Simulation summary

1. Zr2Rh5AlB2 (space group P4/mbm, #127): r²SCAN N(E_F) 0.36 per eV per atom
2. AuZnGa4 (space group P222): r²SCAN N(E_F) 0.31 per eV per atom
3. SrAu3 (space group Pmmm): r²SCAN N(E_F) 0.24 per eV per atom
4. Sr2LaCu9 (space group R-3m, #166): r²SCAN N(E_F) 0.54 per eV per atom
5. V2Ni9Al (space group P4/mmm, #123): r²SCAN N(E_F) 0.70 per eV per atom
6. SrIrSi (space group P213): r²SCAN N(E_F) 0.70 per eV per atom
7. LiPd7 (space group Fm-3m, #225): r²SCAN N(E_F) 1.12 per eV per atom
8. Ta6NiRh5 (space group Immm, #71): r²SCAN N(E_F) 0.72 per eV per atom
9. Y3ScPt12 (space group P4/mmm, #123): r²SCAN N(E_F) 0.72 per eV per atom
10. Ba4Pd3Pt (space group Pmm2): r²SCAN N(E_F) 0.12 per eV per atom
11. Sc8CoSn2 (space group Immm, #71): r²SCAN N(E_F) 0.89 per eV per atom
12. CaPd3Rh4O12 (space group Im-3, #204): r²SCAN N(E_F) 0.56 per eV per atom
13. Y3Cu4Zn2 (space group Amm2, #38): r²SCAN N(E_F) 0.64 per eV per atom
14. CaLaAg2 (space group Fm-3m, #225): r²SCAN N(E_F) 0.79 per eV per atom
15. BaEuMgAs2 (space group Cmc21, #36): r2SCAN+rVV10 N(E_F) 0.11 per eV per atom
16. Ba3Ru2Sn7 (space group Cmmm, #65): r²SCAN N(E_F) 0.57 per eV per atom